When the Ba2 Ge1 O2 Te2 (110) surface (space group No. 11) (9.3 Å thick film) is calculated with LDA, the ionization energy is 3.36 eV.
We ran HLE17 on a two-dimensional (2D) nanosheet of Mo1 S1 Se1 (space group No. 51) (2-layer) and found that its ionization energy is 6.77 eV.
We ran PBEsol on the Al1 As3 Ga2 (10-10) surface (space group No. 157) (12.0 Å thick film) and found that its ionization energy is 5.15 eV.
We ran HISS on the (11-20) surface of MgPbSnSe3 (space group P3m1) (8.3 Å film) and found that its ionization energy is 5.37 eV.